Gd₂Ru₂O₇ (gadolinium ruthenate) (Fd3̄m) | r²SCAN | largest sphere-integrated spin magnetisation 6.83 Bohr magnetons
Ti3VN4 (Pm-3m) | r²SCAN | largest sphere-integrated spin magnetisation 1.53 Bohr magnetons
AcSnRuO₆ (P3̄1c) | r²SCAN | largest sphere-integrated spin magnetisation 1.60 Bohr magnetons
CoCrO₄ (cobaltous chromate) (Cmcm) | r²SCAN+U | largest sphere-integrated spin magnetisation 2.58 Bohr magnetons | stabilization energy of the best altermagnetic state over the best competing magnetic state -1.3 meV per magnetic atom
Rb2USnS4 (P2/m) | r²SCAN+rVV10 | largest sphere-integrated spin magnetisation 1.92 Bohr magnetons
ScPuBr₄ (P1̄) | r²SCAN+rVV10 | largest sphere-integrated spin magnetisation 5.33 Bohr magnetons
VMoPt₄ (Pmmm) | r²SCAN | largest sphere-integrated spin magnetisation 1.16 Bohr magnetons
Sr₂EuOsO₆ (P2₁/c) | r²SCAN | largest sphere-integrated spin magnetisation 6.03 Bohr magnetons | stabilization energy of the best altermagnetic state over the best competing magnetic state -1.1 meV per magnetic atom
CrMnAl (P3m1) | r²SCAN | largest sphere-integrated spin magnetisation 3.39 Bohr magnetons
Ce₅AmN₆ (C2/m) | r²SCAN | largest sphere-integrated spin magnetisation 5.81 Bohr magnetons
Ba₂PaWO₆ (Fm3̄m) | r²SCAN+U | largest sphere-integrated spin magnetisation 1.40 Bohr magnetons
pyrite-type manganese ditelluride | r²SCAN+rVV10 | largest sphere-integrated spin magnetisation 4.36 Bohr magnetons | avg. spin splitting (VBM − 1 eV to VBM) 0.050 eV | splitting between spin-up and spin-down bands averaged over the bottom 1 eV of empty states 0.063 eV | maximal spin polarization P of the charge current 15 % | stabilization energy of the best altermagnetic state over the best competing magnetic state 0.2 meV per magnetic atom; vs lab value: ordered moment 5 μB (cubic, for Mn, 4.2 K)
Rb₃Ca₂USe₆ (C2/m) | r²SCAN+rVV10 | largest sphere-integrated spin magnetisation 1.35 Bohr magnetons
Cs2TaI4Br2 (C2/m) | r²SCAN+rVV10 | largest sphere-integrated spin magnetisation 0.58 Bohr magnetons
La₂FeCo₃ (Cmcm) | r²SCAN | largest sphere-integrated spin magnetisation 2.88 Bohr magnetons | stabilization energy of the best altermagnetic state over the best competing magnetic state -126 meV per magnetic atom
YFeAl₄ (Pmma) | r²SCAN | largest sphere-integrated spin magnetisation 1.35 Bohr magnetons
ordered W₀.₅Mo₀.₅Co₃ (Pmm2) | r²SCAN | largest sphere-integrated spin magnetisation 1.53 Bohr magnetons
Ti₄Pd₅Zn (P4/mmm) | r²SCAN | largest sphere-integrated spin magnetisation 0.65 Bohr magnetons
Sr₂NiRh₄Sn₃ (P4̄m2) | r²SCAN | largest sphere-integrated spin magnetisation 0.73 Bohr magnetons
FeIn₂S₄ (iron diindium tetrasulfide) (Fd3̄m) | r²SCAN | largest sphere-integrated spin magnetisation 3.33 Bohr magnetons
Cd₂MnI₆ (P3̄1m) | r²SCAN+U+rVV10 | largest sphere-integrated spin magnetisation 4.63 Bohr magnetons
CrPd9Zn2 (P4/mmm) | r²SCAN | largest sphere-integrated spin magnetisation 3.35 Bohr magnetons
NpIrSn (Amm2) | r²SCAN | largest sphere-integrated spin magnetisation 3.61 Bohr magnetons
LiTiO₂ (Fddd) | r²SCAN+U | largest sphere-integrated spin magnetisation 0.65 Bohr magnetons